Computed values

According to HSE06 hybrid DFT, an O atom (bonded to 1 Si at 1.53 Å; 0.0 Å from the defect's centre; 5.5 Å into the amorphous SiO2 from the interface) at an O dangling bond (backed by one Si) (charge -1; 5.5 Å into the amorphous SiO2 from the interface) in a stack of SiO2 on Si(001) under 1.5% biaxial tension (remark: one small model of the interface) has an intrinsic-atomic-orbital (IAO) charge of O (ground state) of -1.06 e. At the HSE06 hybrid DFT level, an O atom (bonded to 2 Si at 1.59 to 1.67 Å with an angle of 139°; 3.5 Å from the defect's centre; 0.8 Å into the amorphous SiO2 from the Si/SiO2 interface at the channel's lower face) at a Si dangling bond (backed by three Si) (charge -1; 0.4 Å into the Si from the Si/SiO2 interface at the channel's lower face) in a stack of Hf0.5Zr0.5O2/SiO2 on Si(001) (remark: one small model of the interface) shows an intrinsic-atomic-orbital (IAO) charge of O (ground state) of -0.91 e. According to HSE06 hybrid DFT, an O atom (bonded to 2 Si at 1.64 to 1.70 Å with an angle of 128°; 3.2 Å from the defect's centre; 1.4 Å into the amorphous SiO2 from the Si/SiO2 interface at the channel's upper face) at a Si dangling bond (backed by three Si) (charge -1; 0.4 Å into the Si from the Si/SiO2 interface at the channel's upper face) in a stack of HfO2/SiO2/Si(001) stack with La doping in the dielectric (remark: one small model of the interface) has an intrinsic-atomic-orbital (IAO) charge of O (ground state) of -0.90 e. According to HSE06 hybrid DFT, an added O atom (bonded to 2 Si at 1.60 Å with an angle of 136°; 6.1 Å into the amorphous SiO2 from the interface) at interstitial O (charge 0; 6.2 Å into the amorphous SiO2 from the interface) in a stack of orthorhombic HfO2(100) on amorphous SiO2 (remark: one small model of the interface) has an intrinsic-atomic-orbital (IAO) charge of O (ground state) of -0.90 e. At the HSE06 hybrid DFT level, an O atom (bonded to 2 Si at 1.61 Å with an angle of 149°; 3.2 Å from the defect's centre; 0.8 Å into the amorphous SiO2 from the interface) at a Si dangling bond (backed by two Si and one Ge, a model of the Pb1 centre) (charge 0; spin moment 1 μB; 1.0 Å into the Si0.75Ge0.25 from the interface) in a stack of film of SiO2 on (001) Si0.75Ge0.25 fully strained to Si (remark: one small model of the interface; the alloy is an ordered stand-in) shows an intrinsic-atomic-orbital (IAO) charge of O (ground state) of -0.91 e. At the HSE06 hybrid DFT level, an O atom (bonded to 1 Sn at 1.97 Å, 1 In at 2.15 Å and 2 Zn at 2.15 to 2.25 Å; bonded to the added Sn; 3.6 Å into the amorphous InGaZn4O7 from the interface) at Sn on Zn's site with added H (charge +3; 3.3 Å into the amorphous InGaZn4O7 from the interface) in a stack of amorphous Al2O3 on an amorphous InGaZn4O7 substrate (remark: one small model of the interface) shows an intrinsic-atomic-orbital (IAO) charge of O (ground state) of -1.03 e. At the HSE06 hybrid DFT level, an O atom (bonded to 1 Si at 1.66 Å and 3 Ga at 2.05 to 2.21 Å; 1.3 Å into the β-Ga2O3 from the interface) in a stack of amorphous SiO2 film on a β-Ga2O3(-201) substrate (remark: one small model of the interface) shows an intrinsic-atomic-orbital (IAO) charge of O (ground state) of -0.80 e. According to HSE06 hybrid DFT, an O atom (bonded to 2 Si at 1.59 to 1.60 Å with an angle of 142°; 5.5 Å into the amorphous SiO2 from the interface) in a stack of amorphous SiO2 on rutile SnO2(101) (remark: one small model of the interface) has an intrinsic-atomic-orbital (IAO) charge of O (ground state) of -0.93 e. According to HSE06 hybrid DFT, an O atom (bonded to 1 Si at 1.60 Å and 2 Zr at 2.09 to 2.25 Å; 0.2 Å into the amorphous ZrO2 from the SiO2/ZrO2 interface nearest the channel's lower face) in a stack of film of ZrO2 on SiO2-covered Si(001) (remark: one small model of the interface) has an intrinsic-atomic-orbital (IAO) charge of O (ground state) of -0.88 e. At the HSE06 hybrid DFT level, an O atom (bonded to 1 H at 1.00 Å, 1 Si at 1.68 Å and 1 Ga at 2.15 Å; bonded to the added H; 0.6 Å into the amorphous InGaZnO4 from the interface) at interstitial H (charge +1; at the interface) in a stack of amorphous SiO2 on an amorphous InGaZnO4 substrate (remark: one small model of the interface; includes a wider rearrangement of the stack) shows an intrinsic-atomic-orbital (IAO) charge of O (ground state) of -0.79 e. At the HSE06 hybrid DFT level, an O atom (bonded to 3 Al at 1.76 to 1.87 Å; 4.9 Å into the amorphous Al2O3 from the interface) in a stack of o-HfO2(100)/a-Al2O3 heterostructure (remark: one small model of the interface) shows an intrinsic-atomic-orbital (IAO) charge of O (ground state) of -0.90 e. According to HSE06 hybrid DFT, an O atom (bonded to 3 Al at 1.77 to 2.04 Å and 1 Zr at 2.76 Å; 2.4 Å from the defect's centre; 1.6 Å into the amorphous Al2O3 from the interface) at an O vacancy (charge +2; 0.3 Å into the amorphous Al2O3 from the interface) in a stack of amorphous ZrO2 on an amorphous Al2O3 substrate (remark: one small model of the interface; includes a wider rearrangement of the stack; atoms move off their sites; the defect has rebonded away from its first site) has an intrinsic-atomic-orbital (IAO) charge of O (ground state) of -0.90 e. At the HSE06 hybrid DFT level, an O atom (bonded to 2 Si at 1.69 Å and 1 Zr at 2.37 Å; 0.5 Å into the amorphous SiO2 from the interface) in a stack of monoclinic ZrO2(001) on amorphous SiO2 (remark: one small model of the interface) shows an intrinsic-atomic-orbital (IAO) charge of O (ground state) of -0.90 e. At the HSE06 hybrid DFT level, an O atom (bonded to 3 Hf at 2.02 to 2.52 Å; 1.5 Å into the amorphous HfO2 from the interface) in a stack of HfO2 on Ga-terminated GaAs(001) (remark: one small model of the interface) shows an intrinsic-atomic-orbital (IAO) charge of O (ground state) of -0.81 e. At the HSE06 hybrid DFT level, an O atom (bonded to 1 In at 2.08 Å and 2 Hf at 2.08 to 2.21 Å; 1.0 Å into the amorphous HfO2 from the interface) in a stack of amorphous HfO2 on an amorphous InGaZn4O7 substrate (remark: one small model of the interface) shows an intrinsic-atomic-orbital (IAO) charge of O (ground state) of -0.82 e. According to HSE06 hybrid DFT, an O atom (bonded to 3 Al at 1.73 to 1.84 Å; 1.4 Å from the defect's centre; 3.6 Å into the amorphous Al2O3 from the interface at the Ga face (0001) of GaN) at an O vacancy (charge +2; 2.7 Å into the amorphous Al2O3 from the interface at the Ga face (0001) of GaN) in a stack of Al2O3 on GaN(0001) (remark: one small model of the interface; the glass has partly ordered; includes a wider rearrangement of the stack; atoms move off their sites) has an intrinsic-atomic-orbital (IAO) charge of O (ground state) of -0.90 e. According to HSE06 hybrid DFT, an O atom (bonded to 2 Si at 1.60 to 1.67 Å with an angle of 148°; 3.4 Å from the defect's centre; 1.6 Å into the amorphous SiO2 from the interface at the C face (000-1) of 4H-SiC) at interstitial C (charge -1; spin moment 1 μB; 0.4 Å into the amorphous SiO2 from the interface at the C face (000-1) of 4H-SiC) in a stack of 4H-SiC/SiO2 heterostructure formed on the polar faces (model no. 3) (remark: one small model of the interface; a lower structure may be missing) has an intrinsic-atomic-orbital (IAO) charge of O (ground state) of -0.90 e. According to HSE06 hybrid DFT, an O atom (bonded to 1 Si at 1.57 Å and 1 Al at 1.71 Å with an angle of 153°; 0.4 Å into the amorphous Al2O3 from the SiO2/Al2O3 interface nearest the channel's upper face) in a stack of film of Al2O3 on SiO2-covered Si(001) (remark: one small model of the interface) has an intrinsic-atomic-orbital (IAO) charge of O (ground state) of -0.92 e. At the HSE06 on HSE06+D3(BJ) geometries level, an O atom (bonded to 1 H at 0.96 Å and 3 Hf at 2.17 to 2.61 Å; 1.3 Å into the amorphous HfO2 from the interface) in a stack of amorphous HfO2 on monolayer MoS2 (remark: one small model of the interface) shows an intrinsic-atomic-orbital (IAO) charge of O (ground state) of -0.79 e. According to HSE06 hybrid DFT, an O atom (bonded to 4 La at 2.31 to 2.61 Å; 6.1 Å into the amorphous La2O3 from the interface) in a stack of amorphous La2O3 on amorphous SiO2 (remark: one small model of the interface) has an intrinsic-atomic-orbital (IAO) charge of O (ground state) of -0.74 e. At the HSE06 hybrid DFT level, an O atom (bonded to 4 Al at 1.82 to 2.03 Å; 2.8 Å into the amorphous Al2O3 from the interface) in a stack of Al2O3/In0.5Ga0.5As(110) stack (remark: one small model of the interface; the alloy is an ordered stand-in) shows an intrinsic-atomic-orbital (IAO) charge of O (ground state) of -0.87 e. According to HSE06 hybrid DFT, an O atom (bonded to 3 Ga at 1.78 to 1.94 Å; 2.9 Å from the defect's centre; 1.3 Å into the β-Ga2O3 from the interface) at an O vacancy with added F (charge +1; 1.1 Å into the β-Ga2O3 from the interface) in a stack of amorphous Al2O3 film on a β-Ga2O3(-201) substrate (remark: one small model of the interface; the glass has partly ordered) has an intrinsic-atomic-orbital (IAO) charge of O (ground state) of -0.76 e. According to HSE06 hybrid DFT, an O atom (bonded to 2 Si at 1.62 to 1.69 Å with an angle of 140°; 3.4 Å from the defect's centre; 1.0 Å into the amorphous SiO2 from the Si0.75Ge0.25/SiO2 interface at the channel's upper face) at a Si dangling bond (backed by two Si and one Ge) (charge -1; 0.1 Å into the Si0.75Ge0.25 from the Si0.75Ge0.25/SiO2 interface at the channel's upper face) in a stack of HfO2/SiO2 dielectric stack on the (001) surface of Si0.75Ge0.25 constrained in plane to the Si lattice constant (remark: one small model of the interface; the alloy is an ordered stand-in) has an intrinsic-atomic-orbital (IAO) charge of O (ground state) of -0.91 e. According to HSE06 hybrid DFT, an O atom (bonded to 2 Si at 1.59 to 1.63 Å with an angle of 154°; 2.6 Å from the defect's centre; 0.4 Å into the amorphous Si4O5N2 from the interface) at interstitial H (charge +1; 1.0 Å into the Si from the interface) in a stack of Si4O5N2 on Si(001) (remark: one small model of the interface) has an intrinsic-atomic-orbital (IAO) charge of O (ground state) of -0.88 e.